Calculated properties

Crystal	Space group	Case	Method	Remark	Net spin on all the In atoms [electrons]	Net spin on all the O atoms [electrons]	Net spin on all the Si atoms [electrons]
bixbyite diindium trioxide	Ia-3	silicon–oxygen defect pair (Si_In–O_i), defect charge 0, S = 1/2, In position (6 × O, d_avg = 2.19 Å), ~C1 point symmetry	r²SCAN on HSE06 geometries	this charge is never the stable one	-0.02	1.01	0.01